Simulation summary

amorphous In-Ga-Zn oxide (In:Ga:Zn = 2:1:2), O atom (bonded to 3 In and 1 Ga; 3.12 Å from the defect) at an O vacancy holding one H (charge -1; as H on metal; the missing O was bonded to 3 In and 1 Ga; nearest metals Ga at 1.8 Å, In at 2.2 Å, In at 2.4 Å, In at 2.5 Å and Ga at 3.4 Å); HSE06 on r2SCAN geometries (remark: such values missed their lab check; a learned potential made the glass; it may ionize in a larger cell; metals trap two of the electrons, and in HSE06 such forms are almost never as stable as charge +1); nuclear quadrupole coupling constant C_Q of ¹⁷O: -2.13 MHz
2H-MoSe2, Sc_Mo defect, with the pure elements as reservoirs; rev-vdW-DF2 with HSE06 band edges (remark: not checked against measurements); formation energy (E_F = E_g/2): -0.41 eV; defect charge state q (E_F at midgap): -2 e